Task: estimate the optB88-vdW result for a C5Ta4Zr(001) slab [I4/mmm, tetragonal] (11.2 Å slab).
Answer: electronic density of states near the Fermi level (within about 0.2 eV) 0.525 states/eV per atom

Task: estimate the PBEsol+SOC result for a simple cubic Po(311) slab (8.0 Å slab).
Answer: electronic density of states near the Fermi level (within about 0.2 eV) 0.550 states/eV per atom

Task: estimate the DFT-r2SCAN result for a (0001)-oriented slab of AgPd2Sc4 (~15 Å thick, indexed on the ordered crystal's axes, outermost Sc replaced by Er).
Answer: electronic density of states near the Fermi level (within about 0.2 eV) 1.134 states/eV per atom, DOS spin polarization near EF -30.42 % and maximum atom-resolved spin moment 2.647 μB

Q: What does vdW-DF-cx give for the (100) surface of LaPdGeP [P4/nmm] (10.4 Å film)?
A: The electronic density of states near the Fermi level (within about 0.2 eV) is 0.578 states/eV per atom.

Task: estimate the HSE12s result for the (010) surface of Fe6PdNi5 [Cmmm] (10.6 Å film) (remark: doubtful: the cells may be in different spin or electronic states, so their differences needn't come from the stated change).
Answer: electronic density of states near the Fermi level (within about 0.2 eV) 0.225 states/eV per atom, DOS spin polarization near EF 9.10 % and maximum atom-resolved spin moment 3.436 μB

Q: What does r²SCAN+D3(BJ) give for an ultrathin sheet of NbS2 [P-6m2, hexagonal] (4 ML)?
A: The electronic density of states near the Fermi level (within about 0.2 eV) is 0.903 states/eV per atom.

Q: What does DFT-PBEsol give for the (110) surface of PtNi2CuAl2 [P4mm] (8.2 Å film)?
A: The electronic density of states near the Fermi level (within about 0.2 eV) is 0.540 states/eV per atom.

Q: What does r²SCAN+rVV10 give for an ultrathin sheet of MnNiSTe [R3m, rhombohedral] (layer number N = 1) (remark: doubtful)?
A: The electronic density of states near the Fermi level (within about 0.2 eV) is 0.385 states/eV per atom, the DOS spin polarization near EF is 53.65 % and the maximum atom-resolved spin moment is 4.075 μB.